Simulation summary

* orthorhombic Ba1 Ca1 O6 Zr2 (Amm2), on the lattice of BaSrZr2O6: DFT-LDA electron band mass 0.80 m₀